{"compound": "C", "space_group": "Fd-3m", "system": "interstitial Na, charge -1", "method": "DFT (PBEsol)", "remark": "from a small supercell, whose images affect the defect strongly", "Na–C distance to the 2 nearest C neighbors [Å]": 1.73, "Na–C stretching force constant for the 2 nearest C neighbors [eV/Å²]": 27.5, "distance from Na to each of its 3rd to 4th closest C neighbors [Å]": 1.80, "radial force constant per pair for the 3rd to 4th shortest Na–C distances [eV/Å²]": 20.2, "d(Na–C) for the 5th nearest C atom [Å]": 1.85, "bond-stretching force constant k between Na and its 5th closest C atom [eV/Å²]": 20.8}